DFT results

Within PBEsol (partly with r2SCAN force constants) + T-matrix and Boltzmann transport, a hafnium-on-carbon substitution (Hf_C) in 3C-SiC (charge state +2, Hf relaxed off-center, resembling an interstitial–vacancy pair, free-carrier scattering neglected) (remark: the same calculation in r2SCAN missed its lab check on dopants that give free carriers; the defect's scattering is probably a little low; may not be converged in the phonon mesh; from a small supercell, whose images affect the defect strongly) is found to have a lattice thermal conductivity (LTC) with 1 × 10^17 defects/cm^3 at T = 300 K of 474 W/(m K), a lattice thermal conductivity κL (300 K, 1e18 defects/cm³) of 425 W/(m K), a κL at 300 K with 1 × 10¹⁹ defects/cm³ of 281 W/(m K) and a lattice thermal conductivity (LTC) with 1 × 10^20 defects/cm^3 at T = 300 K of 107 W/(m K).

An In atom (bonded to 6 O; 3.70 Å from the defect) at interstitial H (charge -1; as a hydroxyl; nearest metals Zn at 2.5 Å, In at 2.6 Å, In at 2.7 Å, In at 3.4 Å and In at 3.6 Å) in amorphous In-Ga-Zn oxide (In:Ga:Zn = 10:1:1) was studied in LAK on r2SCAN geometries (remark: such values missed their lab check, which had only other elements; a learned potential made the glass; it may ionize in a larger cell; metals trap two of the electrons, and in HSE06 such forms are almost never as stable as charge +1; includes a lasting rearrangement of the glass), where its ¹¹⁵In quadrupole coupling C_Q (eQV_zz/h) equals 41 MHz.

An ordered alloy with yttrium at a site fraction x = 1/8 on the aluminum sublattice of AlN [P6_3mc] (wurtzite-type, uncharged Al7YN8 cell in space group P3m1, under pure shear stress along [-12-10] on (10-10), remaining stresses relaxed) was studied in DFT (r2SCAN), where its true (Cauchy) shear stress when sheared by 21% equals 13.1 GPa, its true (Cauchy) shear stress when sheared by 24.5% equals 13.8 GPa and its true (Cauchy) shear stress when sheared by 28% equals 13.4 GPa.

An O atom (bonded to 3 Al at 1.75 to 1.97 Å; 2.1 Å from the defect's centre; 3.2 Å into the amorphous Al2O3 from the interface at the Ga face (0001) of GaN) at an O vacancy (charge +2; 3.6 Å into the amorphous Al2O3 from the interface at the Ga face (0001) of GaN) in a stack of Al2O3 on (0001) GaN was studied in HSE06 ΔSCF (remark: atoms' shifts narrowly missed their lab check; one small model of the interface; the glass has partly ordered; includes a wider rearrangement of the stack), where its core-level shift (CLS) of O 1s from its mean binding energy inside the pristine (defect-free) amorphous Al2O3 equals 0.40 eV.

an isolated system of one neutral arsenic atom and one neutral selenium atom (collision: head-on, energy: CM frame, electronic state: lowest found) was studied in scalar-relativistic CCSD(T) (remark: not checked against measurements), where its distance of closest approach at 1 eV equals 1.715 angstrom, its distance of closest approach at 3 eV equals 1.653 angstrom, its distance of closest approach at 10 eV equals 1.514 angstrom, its distance of closest approach at 30 eV equals 1.316 angstrom, its distance of closest approach at 100 eV equals 1.049 angstrom and its distance of closest approach at 300 eV equals 0.816 angstrom.

Randomly distributed Pd vacancies in Pd2Si [P-62m] (Pd-site fraction 5%, overall site fraction 3.2/100) was studied in r2SCAN on PBEsol geometries, where its rough proportion of the projected density of states (PDOS) at the Fermi energy due to silicon equals 17 % and its rough proportion of the projected density of states (PDOS) at the Fermi energy due to palladium equals 83 %.

one Re atom on free-standing monolayer 1H-TaS2 with two S vacancies, one in each face and as close as they can be (where it lands, in a periodic sheet of 46 atoms) was studied in rev-vdW-DF2, where its work function on the side with the atom equals 5.82 eV.

A Zn atom (neighbours O at 1.85, 1.92 and 2.02 Å; H at 1.65 Å; nearest metal Zn at 2.85 Å; 1.65 Å from the defect) at interstitial H (charge 0; as H on metal; nearest metals Zn at 1.6 Å, Zn at 2.1 Å, Zn at 2.8 Å, Zn at 3.2 Å and In at 3.3 Å) in non-crystalline In–Ga–Zn oxide with [In]:[Ga]:[Zn] = 1:1:2 was studied in DFT (r2SCAN) (remark: a learned potential made the glass; the structure isn't a minimum in HSE06; this form is never the stable one in HSE06), where its s-orbital spin population in the atom's PAW sphere equals 0.001 electrons, its p contribution to the atom's net spin in its projector augmented-wave (PAW) sphere equals 0.017 electrons and its local d spin magnetization in the PAW sphere equals 0.109 electrons.